Relaxed structures from a DFT study of HCOO adsorbed on Ru(0001) precovered with 1.3 cod per nm²

They can include metastable forms and reference structures, such as a clean host or a free molecule. Learned potentials proposed many of the starting structures, and made any amorphous part.

A slab (C17H25O2Ru100), relaxed in rev-vdW-DF2 with the first 50 atoms held:
144
Lattice="13.5531 0 0 -6.7765 11.7373 0 0 0 25" pbc="T T F"
Ru 0 1.565 6
Ru 2.711 1.565 6
Ru 5.421 1.565 6
Ru 8.132 1.565 6
Ru 10.842 1.565 6
Ru -1.355 3.912 6
Ru 1.355 3.912 6
Ru 4.066 3.912 6
Ru 6.777 3.912 6
Ru 9.487 3.912 6
Ru -2.711 6.26 6
Ru 0 6.26 6
Ru 2.711 6.26 6
Ru 5.421 6.26 6
Ru 8.132 6.26 6
Ru -4.066 8.607 6
Ru -1.355 8.607 6
Ru 1.355 8.607 6
Ru 4.066 8.607 6
Ru 6.776 8.607 6
Ru -5.421 10.955 6
Ru -2.711 10.955 6
Ru 0 10.955 6
Ru 2.711 10.955 6
Ru 5.421 10.955 6
Ru 1.355 0.782 8.138
Ru 4.066 0.782 8.138
Ru 6.777 0.782 8.138
Ru 9.487 0.782 8.138
Ru 12.198 0.782 8.138
Ru 0 3.13 8.138
Ru 2.711 3.13 8.138
Ru 5.421 3.13 8.138
Ru 8.132 3.13 8.138
Ru 10.843 3.13 8.138
Ru -1.355 5.477 8.138
Ru 1.355 5.477 8.138
Ru 4.066 5.477 8.138
Ru 6.777 5.477 8.138
Ru 9.487 5.477 8.138
Ru -2.711 7.825 8.138
Ru 0 7.825 8.138
Ru 2.711 7.825 8.138
Ru 5.421 7.825 8.138
Ru 8.132 7.825 8.138
Ru -4.066 10.172 8.138
Ru -1.355 10.172 8.138
Ru 1.355 10.172 8.138
Ru 4.066 10.172 8.138
Ru 6.777 10.172 8.138
Ru 0.004 1.57 10.278
Ru 2.71 1.574 10.266
Ru 5.417 1.581 10.262
Ru 8.114 1.582 10.266
Ru 10.843 1.568 10.27
Ru -1.357 3.911 10.282
Ru 1.356 3.921 10.284
Ru 4.085 3.904 10.28
Ru 6.766 3.905 10.272
Ru 9.482 3.911 10.268
Ru -2.706 6.261 10.271
Ru -0.004 6.257 10.264
Ru 2.7 6.269 10.284
Ru 5.418 6.254 10.263
Ru 8.147 6.268 10.26
Ru -4.066 8.612 10.274
Ru -1.356 8.613 10.269
Ru 1.365 8.625 10.281
Ru 4.072 8.626 10.262
Ru 6.776 8.61 10.256
Ru -2.708 10.949 10.259
Ru 2.73 10.949 10.258
Ru 5.398 10.943 10.275
Ru -5.422 10.958 10.264
Ru 0.002 10.958 10.27
Ru 12.232 0.735 12.332
Ru 1.355 0.764 12.315
Ru 9.467 0.786 12.337
Ru 2.663 3.128 12.326
Ru 8.175 3.113 12.317
Ru -1.355 5.524 12.315
Ru 1.345 5.509 12.327
Ru 6.804 5.499 12.343
Ru 9.503 5.5 12.316
Ru -2.708 7.838 12.336
Ru -0.011 7.83 12.329
Ru 5.474 7.843 12.336
Ru 8.169 7.814 12.318
Ru -1.338 10.133 12.324
Ru -4.079 10.181 12.327
Ru 1.289 10.173 12.325
Ru 6.854 10.163 12.325
Ru 4.017 0.783 12.355
Ru 6.784 0.798 12.362
Ru 0.011 3.134 12.372
Ru 10.837 3.155 12.367
Ru 4.027 5.439 12.354
Ru 2.662 7.837 12.371
Ru 5.419 3.138 12.821
Ru 4.086 10.165 12.829
H 4.205 0.583 14.179
H 6.474 0.632 14.213
H 11.945 0.825 14.232
H 9.667 0.919 14.203
H 4.342 5.54 14.248
H 6.641 5.601 14.201
H 2.988 7.676 14.232
H 5.293 7.65 14.16
C 4.607 1.691 14.315
C 6.234 4.511 14.334
C 4.871 8.741 14.318
C 3.271 11.561 14.336
C 6.055 1.708 14.386
C 4.785 4.491 14.422
C 3.424 8.742 14.395
C 4.72 11.527 14.419
O -0.225 3.203 14.505
O 11.053 3.203 14.502
H 2.662 2.284 14.945
H 8.189 3.88 14.905
H 1.323 10.94 14.931
H 6.815 9.3 14.971
C -1.362 3.234 15.06
C 3.695 2.36 15.33
C 7.163 3.816 15.315
C 5.781 9.395 15.347
C 2.352 10.868 15.329
C 6.803 2.344 15.555
C 4.035 3.836 15.58
C 2.683 9.387 15.562
C 5.462 10.877 15.583
H 7.728 1.776 15.743
H 1.746 8.835 15.733
H 3.101 4.392 15.755
H 6.402 11.426 15.751
H -1.364 3.293 16.167
H 3.711 1.786 16.279
H 7.186 4.375 16.272
H 5.743 8.826 16.298
H 2.353 11.423 16.29
H 6.185 2.234 16.463
H 4.644 3.949 16.494
H 3.295 9.263 16.473
H 4.854 11.008 16.495

A slab (C17H25O2Ru100), relaxed in rev-vdW-DF2 with the first 50 atoms held:
144
Lattice="13.5531 0 0 -6.7765 11.7373 0 0 0 25" pbc="T T F"
Ru 0 1.565 6
Ru 2.711 1.565 6
Ru 5.421 1.565 6
Ru 8.132 1.565 6
Ru 10.842 1.565 6
Ru -1.355 3.912 6
Ru 1.355 3.912 6
Ru 4.066 3.912 6
Ru 6.777 3.912 6
Ru 9.487 3.912 6
Ru -2.711 6.26 6
Ru 0 6.26 6
Ru 2.711 6.26 6
Ru 5.421 6.26 6
Ru 8.132 6.26 6
Ru -4.066 8.607 6
Ru -1.355 8.607 6
Ru 1.355 8.607 6
Ru 4.066 8.607 6
Ru 6.776 8.607 6
Ru -5.421 10.955 6
Ru -2.711 10.955 6
Ru 0 10.955 6
Ru 2.711 10.955 6
Ru 5.421 10.955 6
Ru 1.355 0.782 8.138
Ru 4.066 0.782 8.138
Ru 6.777 0.782 8.138
Ru 9.487 0.782 8.138
Ru 12.198 0.782 8.138
Ru 0 3.13 8.138
Ru 2.711 3.13 8.138
Ru 5.421 3.13 8.138
Ru 8.132 3.13 8.138
Ru 10.843 3.13 8.138
Ru -1.355 5.477 8.138
Ru 1.355 5.477 8.138
Ru 4.066 5.477 8.138
Ru 6.777 5.477 8.138
Ru 9.487 5.477 8.138
Ru -2.711 7.825 8.138
Ru 0 7.825 8.138
Ru 2.711 7.825 8.138
Ru 5.421 7.825 8.138
Ru 8.132 7.825 8.138
Ru -4.066 10.172 8.138
Ru -1.355 10.172 8.138
Ru 1.355 10.172 8.138
Ru 4.066 10.172 8.138
Ru 6.777 10.172 8.138
Ru 4.079 8.61 10.24
Ru 0.004 1.569 10.275
Ru 2.714 1.572 10.29
Ru 5.417 1.58 10.264
Ru 8.127 1.568 10.274
Ru 10.842 1.569 10.265
Ru -1.352 3.917 10.279
Ru 1.356 3.917 10.273
Ru 4.086 3.904 10.27
Ru 6.751 3.905 10.272
Ru 9.489 3.921 10.271
Ru -2.705 6.263 10.277
Ru -0.011 6.26 10.274
Ru 2.698 6.271 10.275
Ru 5.426 6.253 10.276
Ru 8.141 6.263 10.284
Ru -4.071 8.613 10.278
Ru -1.351 8.609 10.268
Ru 1.367 8.617 10.284
Ru 6.775 8.618 10.254
Ru 0.003 10.95 10.262
Ru 2.727 10.946 10.263
Ru -5.43 10.95 10.271
Ru -2.709 10.956 10.278
Ru 5.413 10.951 10.279
Ru 1.373 0.772 12.332
Ru 9.482 0.793 12.306
Ru 12.17 0.804 12.322
Ru 2.677 3.133 12.323
Ru 8.201 3.128 12.325
Ru 10.785 3.125 12.311
Ru 1.373 5.519 12.308
Ru 4.036 5.473 12.348
Ru 9.489 5.491 12.329
Ru 2.705 7.819 12.33
Ru 5.447 7.83 12.312
Ru 8.152 7.809 12.315
Ru -2.719 7.854 12.328
Ru 0.017 7.852 12.33
Ru -1.346 10.122 12.335
Ru -4.008 10.167 12.327
Ru 1.319 10.194 12.319
Ru 4.032 0.795 12.38
Ru 6.827 0.783 12.358
Ru 0.024 3.157 12.366
Ru -1.357 5.473 12.377
Ru 6.82 5.47 12.365
Ru 4.051 10.182 12.482
Ru 6.818 10.188 12.457
Ru 5.43 3.131 12.831
H 4.352 0.603 14.224
H 6.625 0.577 14.178
H 12.053 1.232 14.18
H 4.199 5.582 14.203
H 5.615 7.539 14.243
H 1.013 0.331 14.343
C 6.216 1.682 14.32
C 4.61 4.494 14.34
H 6.508 5.527 14.268
C 6.879 11.393 14.306
C 4.768 1.685 14.384
C 6.059 4.48 14.435
H 3.13 8.414 14.435
C 4.026 9.084 14.394
O -0.044 3.356 14.501
O -1.218 5.303 14.495
C 7.239 10.022 14.58
C 3.679 10.46 14.619
H -5.228 9.886 14.699
H 2.597 10.611 14.747
C 12.471 0.412 14.873
H 2.65 3.873 14.9
H 8.153 2.246 14.983
C 5.226 8.346 14.953
C -0.619 4.345 15.055
C 3.673 3.799 15.316
C 7.117 2.338 15.355
C 4.014 2.321 15.549
C 6.473 9.065 15.478
C 4.471 11.446 15.462
H 12.879 1.1 15.64
C 6.796 3.819 15.596
H 10.551 0.524 15.727
H 3.081 1.76 15.718
H 7.179 8.259 15.746
H 7.736 4.367 15.771
H 4.848 7.696 15.772
H -0.587 4.367 16.163
H 7.073 1.765 16.303
H 3.65 4.353 16.276
H 6.228 9.569 16.43
H 4.746 10.972 16.421
H 4.621 2.199 16.464
H 6.186 3.943 16.508

A slab (C17H25O2Ru100), relaxed in rev-vdW-DF2 with the first 50 atoms held:
144
Lattice="13.5531 0 0 -6.7765 11.7373 0 0 0 25" pbc="T T F"
Ru 0 1.565 6
Ru 2.711 1.565 6
Ru 5.421 1.565 6
Ru 8.132 1.565 6
Ru 10.842 1.565 6
Ru -1.355 3.912 6
Ru 1.355 3.912 6
Ru 4.066 3.912 6
Ru 6.777 3.912 6
Ru 9.487 3.912 6
Ru -2.711 6.26 6
Ru 0 6.26 6
Ru 2.711 6.26 6
Ru 5.421 6.26 6
Ru 8.132 6.26 6
Ru -4.066 8.607 6
Ru -1.355 8.607 6
Ru 1.355 8.607 6
Ru 4.066 8.607 6
Ru 6.776 8.607 6
Ru -5.421 10.955 6
Ru -2.711 10.955 6
Ru 0 10.955 6
Ru 2.711 10.955 6
Ru 5.421 10.955 6
Ru 1.355 0.782 8.138
Ru 4.066 0.782 8.138
Ru 6.777 0.782 8.138
Ru 9.487 0.782 8.138
Ru 12.198 0.782 8.138
Ru 0 3.13 8.138
Ru 2.711 3.13 8.138
Ru 5.421 3.13 8.138
Ru 8.132 3.13 8.138
Ru 10.843 3.13 8.138
Ru -1.355 5.477 8.138
Ru 1.355 5.477 8.138
Ru 4.066 5.477 8.138
Ru 6.777 5.477 8.138
Ru 9.487 5.477 8.138
Ru -2.711 7.825 8.138
Ru 0 7.825 8.138
Ru 2.711 7.825 8.138
Ru 5.421 7.825 8.138
Ru 8.132 7.825 8.138
Ru -4.066 10.172 8.138
Ru -1.355 10.172 8.138
Ru 1.355 10.172 8.138
Ru 4.066 10.172 8.138
Ru 6.777 10.172 8.138
Ru 0.005 1.56 10.262
Ru 2.701 1.555 10.268
Ru 5.422 1.573 10.279
Ru 8.127 1.585 10.268
Ru 10.844 1.576 10.267
Ru -1.357 3.913 10.269
Ru 1.352 3.917 10.268
Ru 4.07 3.92 10.266
Ru 6.792 3.906 10.274
Ru 9.47 3.904 10.271
Ru 8.136 6.248 10.282
Ru -2.711 6.258 10.274
Ru 0.007 6.257 10.266
Ru 2.709 6.255 10.279
Ru 5.409 6.271 10.259
Ru -4.075 8.632 10.267
Ru -1.364 8.606 10.272
Ru 1.359 8.603 10.274
Ru 4.073 8.608 10.276
Ru 6.777 8.602 10.265
Ru -5.405 10.947 10.259
Ru -2.73 10.938 10.263
Ru 2.708 10.941 10.275
Ru 0.005 10.962 10.282
Ru 5.411 10.959 10.254
Ru 1.332 0.846 12.324
Ru 9.553 0.788 12.346
Ru 12.209 0.795 12.31
Ru -0.004 3.117 12.331
Ru 2.721 3.145 12.322
Ru 5.351 3.125 12.325
Ru 10.921 3.123 12.328
Ru 1.348 5.446 12.328
Ru -1.339 5.492 12.334
Ru 4.05 5.473 12.323
Ru -2.67 7.763 12.321
Ru -0.025 7.786 12.306
Ru 5.419 7.799 12.314
Ru -1.347 10.132 12.337
Ru 4.117 10.208 12.307
Ru 4.02 0.813 12.358
Ru 6.762 0.821 12.351
Ru 6.75 5.493 12.357
Ru 9.528 5.454 12.369
Ru 2.717 7.827 12.377
Ru 8.137 7.825 12.352
Ru 1.344 10.136 12.357
Ru 6.745 10.182 12.359
Ru 8.134 3.123 12.82
Ru -4.045 10.157 12.825
H 4.308 0.634 14.221
H 7.078 0.633 14.207
H 9.365 0.587 14.179
H 6.92 5.598 14.21
H 7.922 8.031 14.245
H 6.719 9.958 14.201
H -1.292 10.4 14.177
C 8.953 1.683 14.316
C 7.33 4.505 14.336
H 9.213 5.553 14.25
C -5.682 10.177 14.324
C -2.44 10.213 14.333
C 7.505 1.7 14.385
C 8.781 4.492 14.413
C -4.931 8.938 14.414
C -3.174 11.463 14.392
O 2.588 8.029 14.499
O 1.438 9.99 14.49
H 0.614 0.422 14.927
H 5.386 3.89 14.94
H 10.891 2.26 14.966
H -1.956 8.254 14.991
C 2.018 9.009 15.053
C 9.855 2.354 15.338
C 6.416 3.812 15.334
C -5.559 11.32 15.318
C -2.559 9.102 15.363
C 2.66 0.06 15.544
C 6.764 2.334 15.561
C 9.534 3.839 15.568
C -4.004 8.636 15.589
H 2.655 1.152 15.687
H 5.836 1.771 15.748
H 10.476 4.387 15.726
H -4.006 7.55 15.778
H 2.021 9.017 16.161
H 9.818 1.791 16.292
H 6.418 4.367 16.293
H -2.092 9.42 16.317
H -6.029 11.028 16.279
H 7.386 2.214 16.465
H 8.936 3.97 16.488
H -4.429 9.107 16.493
H -3.701 11.36 16.47

A slab (C17H25O2Ru100), relaxed in rev-vdW-DF2 with the first 50 atoms held:
144
Lattice="13.5531 0 0 -6.7765 11.7373 0 0 0 25" pbc="T T F"
Ru 0 1.565 6
Ru 2.711 1.565 6
Ru 5.421 1.565 6
Ru 8.132 1.565 6
Ru 10.842 1.565 6
Ru -1.355 3.912 6
Ru 1.355 3.912 6
Ru 4.066 3.912 6
Ru 6.777 3.912 6
Ru 9.487 3.912 6
Ru -2.711 6.26 6
Ru 0 6.26 6
Ru 2.711 6.26 6
Ru 5.421 6.26 6
Ru 8.132 6.26 6
Ru -4.066 8.607 6
Ru -1.355 8.607 6
Ru 1.355 8.607 6
Ru 4.066 8.607 6
Ru 6.776 8.607 6
Ru -5.421 10.955 6
Ru -2.711 10.955 6
Ru 0 10.955 6
Ru 2.711 10.955 6
Ru 5.421 10.955 6
Ru 1.355 0.782 8.138
Ru 4.066 0.782 8.138
Ru 6.777 0.782 8.138
Ru 9.487 0.782 8.138
Ru 12.198 0.782 8.138
Ru 0 3.13 8.138
Ru 2.711 3.13 8.138
Ru 5.421 3.13 8.138
Ru 8.132 3.13 8.138
Ru 10.843 3.13 8.138
Ru -1.355 5.477 8.138
Ru 1.355 5.477 8.138
Ru 4.066 5.477 8.138
Ru 6.777 5.477 8.138
Ru 9.487 5.477 8.138
Ru -2.711 7.825 8.138
Ru 0 7.825 8.138
Ru 2.711 7.825 8.138
Ru 5.421 7.825 8.138
Ru 8.132 7.825 8.138
Ru -4.066 10.172 8.138
Ru -1.355 10.172 8.138
Ru 1.355 10.172 8.138
Ru 4.066 10.172 8.138
Ru 6.777 10.172 8.138
Ru 0.005 1.572 10.279
Ru 2.706 1.563 10.26
Ru 5.412 1.567 10.272
Ru 8.127 1.569 10.268
Ru 10.851 1.576 10.265
Ru -1.353 3.915 10.286
Ru 1.354 3.913 10.273
Ru 4.07 3.925 10.279
Ru 6.784 3.933 10.266
Ru 9.479 3.917 10.275
Ru -2.712 6.263 10.254
Ru -0.001 6.256 10.256
Ru 2.711 6.268 10.275
Ru 5.445 6.251 10.264
Ru 8.115 6.255 10.265
Ru -4.061 8.615 10.258
Ru -1.35 8.619 10.268
Ru 1.356 8.628 10.265
Ru 4.051 8.62 10.28
Ru 6.778 8.603 10.262
Ru 2.696 10.948 10.274
Ru -5.423 10.956 10.268
Ru -2.716 10.966 10.283
Ru 0.021 10.95 10.274
Ru 5.421 10.954 10.272
Ru 12.224 0.736 12.307
Ru 1.366 0.756 12.332
Ru 4.041 0.796 12.333
Ru 9.501 0.786 12.335
Ru 2.706 3.131 12.317
Ru 8.155 3.159 12.349
Ru -1.378 5.535 12.308
Ru 1.386 5.459 12.315
Ru 3.998 5.482 12.322
Ru 9.543 5.49 12.313
Ru -2.71 7.829 12.311
Ru -4.051 10.172 12.327
Ru -1.426 10.176 12.329
Ru 4.135 10.164 12.324
Ru 6.763 10.199 12.321
Ru 6.735 0.747 12.353
Ru 0.002 3.146 12.376
Ru 5.368 3.132 12.355
Ru 10.857 3.131 12.358
Ru -0.046 7.831 12.361
Ru 2.727 7.836 12.374
Ru 5.41 7.828 12.356
Ru 8.16 7.847 12.357
Ru 6.775 5.479 12.821
Ru 1.363 10.183 12.832
H 7.027 0.851 14.242
H 9.323 0.92 14.197
H 5.596 2.95 14.185
H 7.908 3.019 14.208
H 0.164 7.625 14.188
H 2.442 7.695 14.233
H 7.97 7.986 14.195
C 6.003 4.048 14.325
C 7.582 6.88 14.324
H 5.701 7.917 14.252
C 0.556 8.735 14.325
C 2.148 11.57 14.344
C 7.451 4.078 14.383
C 6.133 6.857 14.411
C 2.003 8.766 14.397
C 0.699 11.54 14.418
O 11.047 3.085 14.494
O -0.233 3.154 14.493
H 9.539 6.305 14.926
H 4.064 4.587 15
H -1.391 9.292 14.97
H 4.096 10.992 14.969
C -1.364 3.109 15.051
C 8.511 6.205 15.32
C -0.358 9.396 15.344
C 5.102 4.705 15.358
C 3.063 10.895 15.351
C 8.198 4.72 15.55
C 5.4 6.195 15.575
C 2.739 9.411 15.571
C -0.049 10.883 15.574
H 9.14 4.174 15.708
H 4.449 6.725 15.745
H 3.678 8.865 15.749
H -0.996 11.424 15.732
H -1.363 3.091 16.16
H 5.166 4.149 16.314
H 8.497 6.763 16.278
H -0.316 8.834 16.299
H 3.034 11.449 16.311
H 7.591 4.585 16.463
H 6.002 6.344 16.489
H 2.126 9.274 16.479
H 0.549 11.02 16.493
